With r²SCAN+rVV10, we obtain for Co(acac)2 adsorbed on hydroxylated α-Al2O3(0001), with 15.3 bridging OH per nm² (coverage 0.73 per nm², intact) a shortest adsorbate–surface Co–O distance of 2.10 Å, a length of the shortest O-H···O H-bond, measured from the surface H atom to the acceptor of 1.87 Å, a largest change in Co–O bond distance upon adsorption of 0.123 Å and a largest change in C–H bond distance upon adsorption of 0.011 Å.